DFT results

| compound | space group | theory | net spin moment [μ_B/atom] |
|---|---|---|---|
| K2Se2 | P-62m | r2SCAN | 0.0 |